crystal & symmetry & system & method & remark & result \\
\hline
the reaction AlClI2* → AlI2* + Cl* on Al/Co-terminated CoAl(110) precovered with 6.6 Cl per nm² & - & 0.91 nm² cell & RPBE//rev-vdW-DF2 & the program warned about an electronic state; the layer rearranges into a higher form than its reference, and a lower one may exist; no saddle was found on the path & highest energy along the proposed pathway minus the clean-surface value, both relative to the gas phase 2.44 eV \\
ordered Hf0.5Zr0.5O2 & Pc, No. 7 & defect pair of a La substitutional on Zr and a C substitutional on O, alloy with ordered site occupancies, energetically preferred defect structure taken separately for each charge & DFT (r2SCAN) & not checked against measurements & relaxation volume ΔV_rel of the +1 charge state, Fermi energy at the valence band edge 16.0 Å3; relaxation volume ΔV_rel of the +1 charge state, Fermi energy at the conduction band edge 18.1 Å3; biaxial strain coefficient of the formation energy ((001) plane, tensile strain positive) in charge state +1, Fermi energy at the valence-band maximum -390 meV/%; strain derivative of the defect formation energy under uniaxial tension along [100], charge state +1, Fermi level at the VBM -243 meV/% \\
amorphous In-Ga-Zn oxide (In:Ga:Zn = 4:1:1) & - & In atom (neighbours O at 2.03, 2.09, 2.10, 2.20 and 2.27 Å; nearest metal Zn at 3.08 Å; 2.49 Å from the defect) at interstitial H (charge +1; as a hydroxyl; nearest metals In at 2.5 Å, In at 2.5 Å, In at 2.8 Å, In at 3.0 Å and In at 3.3 Å) & r2SCAN ΔSCF & not checked against measurements; a learned potential made the glass; without the cell's charged background, about 0.2 eV higher per unit of positive charge & In 3d chemical shift in binding energy, referenced to the average of all In sites in the defect-free film 0.31 eV \\
amorphous multicomponent oxide with In, Ga and Zn cations in a mole ratio of 3:1:2 & - & O vacancy with one H 3.6 Å away (charge 0; as H on metal; the missing O was bonded to 3 In and 1 Ga; the metals nearest to the vacant site are Zn at 1.7 Å, Ga at 1.8 Å, In at 2.5 Å, Zn at 2.9 Å and Zn at 3.5 Å) & LAK on r2SCAN geometries & not checked against measurements; a learned potential made the glass; this form is never the stable one in HSE06 & second-moment width √M_2 of the full In, Ga and H ESR hyperfine envelope 65.9 mT; second-moment width √M_2 of the full In, Ga and H ESR hyperfine envelope omitting the nucleus with the largest share of M_2 16.6 mT; PR_spin (fraction of cell, ≈170 atoms) 0.048 \\
bilayer of H-MoSeTe (Se-Mo-Te from the bottom) on H-MoSeTe (Te-Mo-Se from the bottom) in AbA CbC stacking & - & stacking listed bottom to top, anions in uppercase & DFT (LDA) & not checked against measurements & VBM relative to the vacuum level above -4.254 eV; conduction band edge with respect to the vacuum level above the slab -3.789 eV \\
formation of Al(SiHClF)F2 from AlF3 and SiHCl via gas-phase insertion & - & - & PW6B95-D3(BJ)//ωB97X-D3(BJ) & - & enthalpy of reaction at 298 K -150.3 kJ/mol \\
cluster of 6 Sb atoms on the clean β-Si3N4(0001) surface & - & adsorption only, no surface reaction & HSE06+D3(BJ)//r2SCAN+rVV10 & the same calculation in r2SCAN+rVV10 missed its lab check; a larger cell may hold a lower, longer shape; the surface is metastable, as it has a lower form; the flat form isn't level & energy difference between heaped or upright and flat-lying structures (former minus latter) 0.13 eV \\
interstitial O near SiO2 on polar Al0.25Ga0.75N faces & - & 0.3 Å into the amorphous SiO2 from interface 2, the N face, (000-1), of Al0.25Ga0.75N against SiO2, bonded to 1 Ga + 1 O + 1 Si at charge +2, bonded to 1 Ga + 1 Si at charge -2 & HISS & one site in one model; shallow levels aren't counted; the defect moves or rebonds away from this site; its depth differs with its charge & charge state with minimum formation energy at the Al0.25Ga0.75N VBM 2 e; most stable defect charge when the Fermi energy is at the bottom of the Al0.25Ga0.75N conduction band -2 e \\
alpha-cristobalite SiO2 (101) surface carrying 4.9 × 10¹⁴ single silanols/cm² & - & band of the Si-O stretch of O bonded to Hf and Si (mixed with the Hf-O stretch of O bonded to Hf and Si; one mode per cell) at the reacting site before the step O-Hf(OMe)3* → O-HfH(OMe)2* + H2C=O (earlier: Hf(OMe)4 monomer binds at O-H and loses OMe as MeOH), 1.6 nm² supercell & DFT (PBEsol) & such values missed their lab check in r2SCAN+rVV10 & harmonic wavenumber 1024 1/cm \\
amorphous Ga-Zn-O with Ga:Zn = 1:1 & - & O atom (bonded to 3 Ga; 3.69 Å from the defect) at interstitial H (charge -1; as H on metal; nearest metals Ga at 1.6 Å, Zn at 2.1 Å, Ga at 2.9 Å, Zn at 3.0 Å and Zn at 3.3 Å) & DFT (r2SCAN) & such values missed their lab check; a learned potential made the glass; usually not the lowest form at this charge & electric quadrupole coupling constant C_Q of the O-17 nucleus 4.33 MHz; quadrupolar asymmetry parameter η_Q 0.65 \\
Ru & P63/mmc, No. 194 & C-N interstitial pair, 96-site supercell, C–N distance 2.68 Å, 2 shared host neighbors, C coordinated by 6 Ru and N by 6 Ru & DFT (r2SCAN) & - & change in total relaxation volume on association of the two defects -0.2 Å3; maximum displacement d_max of the host atoms 0.22 Å; C Bader charge -0.82 e; nearest C–Ru separation 2.00 Å; N Bader charge -1.08 e; nearest N–Ru separation 2.00 Å \\
Si2CN4 & Aea2, No. 41 & Y substitutional on C & r2SCAN with HSE06 band edges & a further charge may be stable; this method missed its lab check & highest stable defect charge state 3 e; lowest stable defect charge state -1 e \\
NH2/OH/NH-terminated a-Si2N2O (1.7, 3.4 and 3.4 groups/nm², respectively) & - & etch step (*NH)2(*O)SiF + HF(g) → (*NH)(*O)SiF2 + *NH2 (HF breaking the Si-N back bond), starting coordination of the Si site: 1 F at 1.59 Å + 1 O at 1.64 Å + 2 N at 1.69, 1.71 Å, scissile bond 1.71 Å, A_cell = 1.18 nm² & RPBE//r2SCAN+rVV10 & not checked against measurements; one patch of a glass that a learned potential made; one site of one small amorphous model; the surface is metastable, as it has a lower form & adsorption energy of the pre-reaction complex (negative if exothermic) -0.57 eV \\
reaction Ti(CH3)(Cp)* → Ti(CH3)* + (Cp)* on Si/Ti-terminated Ti5Si3(0001) & - & - & rev-vdW-DF2 & this method puts whole depositions too far uphill; the program warned about an electronic state & ΔE_rxn (species adsorbed separately) 0.23 eV \\
reaction SiCl4* → SiCl3* + Cl* on Ni-terminated δ-Ni2Si(100) (axes b < a < c) precovered with 13.4 Si per nm² & - & 1.05 nm² surface supercell & harmonic transition-state theory on RPBE//rev-vdW-DF2 & the saddle is mainly another motion than the bond's breaking & common logarithm of the reaction probability per molecule striking the surface from the gas at 300 °C -13.1 \\
GaN & - & defect pair of a Fe substitutional on Ga and a Ca substitutional on Ga, charge 0, spin 2, about Cs symmetry, nucleus: Ga with 4 N at 1.92 to 1.96 Å, 3.25 Å from the atom with the most spin, mean of 2 alike & r2SCAN on HSE06 geometries & the isotropic part lacks core polarization; in a test radical the isotropic part was over 25% off the all-electron value & ⁶⁹Ga isotropic hyperfine coupling 17.2 MHz; ⁶⁹Ga anisotropic hyperfine parameter b (A∥ = a + 2b) 2.51 MHz \\
a-SiO2 on a-InGaZnO4 (model 2) & - & In atom (bonded to 4 O at 2.07 to 2.25 Å and 1 N at 2.09 Å; bonded to the added N; 1.6 Å into the amorphous InGaZnO4 from the interface) at an O vacancy with 2 N in place of 2 O beside it (charge 0; 1.3 Å into the amorphous InGaZnO4 from the interface) in a stack & HSE06 ΔSCF & atoms' shifts narrowly missed their lab check; one small model of the interface; includes a wider rearrangement of the stack; atoms move off their sites & ΔBE (In 3d, same atom, with defect minus without) 0.16 eV \\
amorphous In-Zn-O with In:Zn = 5:1 & - & O atom (bonded to 4 In; 1.77 Å from the defect) at interstitial H (charge -1; as a hydroxyl; nearest metals Zn at 2.5 Å, In at 2.6 Å, In at 2.6 Å, In at 2.7 Å and In at 3.1 Å) & DFT (r2SCAN) & not checked against measurements; a learned potential made the glass; it may ionize in a larger cell; metals trap two of the electrons, and in HSE06 such forms are almost never as stable as charge +1; includes a lasting rearrangement of the glass; without the cell's charged background, about 0.2 eV higher per unit of positive charge; with the core hole its sign may differ & initial-state contribution to the O 1s binding energy shift from the average over O atoms in the defect-free film 0.24 eV; initial-state O 1s core-level shift (CLS) from the same atom's binding energy in the pristine structure 0.06 eV \\
oxidative addition reaction Ni(CO)3 + PH3 → NiH(PH2)(CO)3 in the gas phase & - & - & transition-state theory with Eckart tunneling on PW6B95-D3(BJ)//ωB97X-D3(BJ) & the same calculation in ωB97M-V missed its lab check on rates; a far lower saddle may exist; may be far slower at low pressure & base-10 logarithm of the limiting high-pressure rate constant k_∞ in cm³ molecule⁻¹ s⁻¹ at 100 °C -29.7; base-10 logarithm of the limiting high-pressure rate constant k_∞ in cm³ molecule⁻¹ s⁻¹ at 200 °C -26.2; base-10 logarithm of the limiting high-pressure rate constant k_∞ in cm³ molecule⁻¹ s⁻¹ at 300 °C -23.9; base-10 logarithm of the limiting high-pressure rate constant k_∞ in cm³ molecule⁻¹ s⁻¹ at 400 °C -22.2 \\
Ge dangling bond with two Ge and one O back bonds near the Ge(001)/Al2O3 interface & - & 0.9 Å into the Ge from interface 1, the upper (001) face of Ge against Al2O3, total charge 0, reaction: Ge-H → bare Ge + H in a nearby bond & r2SCAN + transition-state theory with a kT/h prefactor & one path at one site in one model; the bonds that change differ from those named; not checked against measurements & log10(k_forward [s⁻¹]), ZPE included, at 125 °C -11.5; log10(k_forward [s⁻¹]), ZPE included, at 400 °C -1.3; log10 of the ZPE-corrected reverse rate constant in s⁻¹ at 125 °C -4.5; log10 of the ZPE-corrected reverse rate constant in s⁻¹ at 400 °C 2.8 \\
Ni3Sn4 & C2/m, No. 12 & - & hybrid DFT (HSE06) & not checked against measurements & combined area of the spin-up and spin-down Fermi surfaces 21.9 Å⁻²; v_F (Fermi-surface average) 9.02 ×10⁵ m/s; N(E_F) 0.287 states/(eV atom) \\
gaseous SbCl3(py)⁺ & - & doublet, cation of: trichloro(pyridine)antimony & ωB97X-D3(BJ) & - & Hirshfeld charge q(Sb) 0.65 e; lowest Hirshfeld partial charge on any Cl atom -0.07 e; most positive Hirshfeld charge on a single Cl atom -0.04 e; Hirshfeld charge of the py ligand 0.54 e; Hirshfeld spin population ρ_spin(Sb) 0.33; minimum Hirshfeld spin population on any Cl atom 0.07 \\
MoP & P-6m2, No. 187 & O at an interstitial site, most favorable position, O surrounded by 3 Mo and 6 P atoms, supplied by H2O decomposition with H2 evolution & PBEsol on rescaled r2SCAN geometries & not checked against measurements & E_sol (no ZPE) 2.95 eV; ΔE_sol (with r2SCAN ZPE correction) 2.74 eV \\
Pt₁ on bare wurtzite ZnO(10-10) & - & - & transition-state theory on PBEsol with r2SCAN+rVV10's prefactor & the same calculation in r2SCAN+rVV10 missed its lab check on barriers; the adatom is metastable, as it's lower once it enters or rearranges the surface & jump rate per path in the next-easiest direction after the easiest at 25 °C 6.9e-11 s⁻¹; jump rate per path in the next-easiest direction after the easiest at 100 °C 2.3e-06 s⁻¹; jump rate per path in the next-easiest direction after the easiest at 250 °C 0.34 s⁻¹; jump rate per path in the next-easiest direction after the easiest at 400 °C 250 s⁻¹ \\